Computed values

vanadia (space group P-3m1, #164) by r²SCAN -> mass density 2.25 g/cm3, E_coh 5.78 eV atom⁻¹; vs measured: V2O5 (Pmmn): density = 3.357 g/cm³, cohesive energy = 5.6292 eV per atom (0 K)
Ba2 La1 Li2 N3 (space group P3m1, #156) by rev-vdW-DF2 -> mass density 4.86 g/cm3, energy relative to competing phases 40 meV per atom, electronic DOS g(E_F) 0.35 per eV per atom